| Crystal | Space group | System | Theory | Volume [Å3/atom] |
|---|---|---|---|---|
| Y4PSe2S | P2/m | - | DFT-r2SCAN | 23 |
| SrMgSi (strontium magnesium silicide) | No. 62 | +2% uniaxial strain along [100] | DFT-PBEsol | 25 |
| AgIn$_2$F$_7$ (silver indium fluoride) | No. 166 | -2.25% uniaxial strain along [0001] | DFT-r2SCAN | 13 |
| In$_2$NP | No. 156 | P3m1 order with 38% unlike pairs | DFT-r2SCAN | 20 |